First-principles data

Task: estimate the PBE0-D3(BJ)//ωB97X-D3(BJ) result for the product complex of the gas-phase ligand exchange Al(CH3CH(CH3)O)(CH3)2 + AlCl3 → Al(CH3CH(CH3)O)(CH3)Cl + Al(CH3)Cl2 (singlet) (remark: not checked against measurements).
Answer: enthalpy at 298 K relative to the separated reactants -241.7 kJ/mol

Task: estimate the optB88-vdW//r2SCAN+rVV10 result for a full inhibitor layer of (3-aminopropyl)triethoxysilane (bound by APTES → SiC9H22NO3* + H*, opening a bond of the surface) on a-Si3N4 surface bearing 4.3 NH2 groups and 4.3 NH groups per nm² (1.16 nm² cell, 1.7 molecules per nm²) (remark: r2SCAN+rVV10 missed its lab check on layers' densities and losses; one patch of a glass that a learned potential made; sensitive to the site; the slab has a lower form; this layer may not form).
Answer: mean reaction energy per molecule -1.88 eV and reaction energy of putting back the most weakly held molecule -2.22 eV

Task: estimate the optB88-vdW//r2SCAN+rVV10 result for the reaction Hf(NEtMe)4 → C12H31HfN4* + H* (by C-H scission; Hf(NEtMe)4 = tetrakis(ethylmethylamido)hafnium) at a full inhibitor layer of trimethoxy(propyl)silane (bound by Si(nPr)(OMe)3 → SiC6H15O3* + ½ H2; 1.9 per nm²), less one molecule per cell, on bare Ru(0001) (1.57 nm² cell) (remark: not checked against measurements).
Answer: transition-state energy (relative to the separated reactants) -0.69 eV, activation barrier (from the adsorbed state) 1.11 eV, shift of the transition-state energy by the inhibitor (inhibited less uninhibited surface, each at its best site) 1.93 eV and reaction energy (from the separated reactants to the adsorbed products) -1.52 eV

Task: estimate the r2SCAN+rVV10 result for Si(OEt)4 adsorbed on α-quartz SiO2(0001) with 9.7 geminal silanols per nm² (coverage 0.70 per nm², intact).
Answer: deformation energy of the surface 0.52 eV, deformation energy of the adsorbate 0.10 eV, interaction energy of the deformed adsorbate and surface -1.50 eV and nonlocal dispersion term of the adsorption energy -0.51 eV

Q: What does LDA give for polar o-Hf0.5Zr0.5O2 with 3.12% of the cations replaced by Ca and 1.56% of the O sites left vacant as compensation ((001) film at 0% biaxial strain, one quasi-random Zr16Hf15CaO63 cell) (remark: not checked against measurements)?
A: The lattice constant a is 5.199 Å, the lattice constant b is 5.001 Å and the lattice constant c is 5.035 Å.

Task: estimate the RPBE//rev-vdW-DF2 result for the reaction SiHCl3* → SiHCl2* + Cl* on Mo(110) (remark: the path may rise further; it probably has a faster way to split; only an estimate, as no saddle converged; further bonds break past the saddle; the reactant is unbound in this method, so this means little; the top lies below the separated reactants or products).
Answer: activation barrier from the adsorbed reactant -0.18 eV

Q: What does GGA-PBEsol give for polar o-Hf0.5Zr0.5O2 with 6.25% of the cations replaced by Al and 1.56% of the O sites left vacant as compensation ((111) film at -1% biaxial strain, one quasi-random Hf15Zr15Al2O63 cell) (remark: not checked against measurements)?
A: The mean static permittivity (at fixed strain) is 26.9, the static permittivity normal to the film (at fixed strain) is 28.1, the mean optical permittivity is 5.21, the static permittivity along the long axis a (at fixed strain) is 20.8, the static permittivity along b (at fixed strain) is 26.5 and the static permittivity along the polar axis c (at fixed strain) is 33.4.

Q: What does PBE0-D3(BJ)//ωB97X-D3(BJ) give for the electron-impact fragmentation of ZnF(NH2) gas into the positive ion ZnF⁺ and the negative ion NH2⁻ (remark: not checked against measurements)?
A: The thermochemical threshold energy at 0 K is 12.35 eV.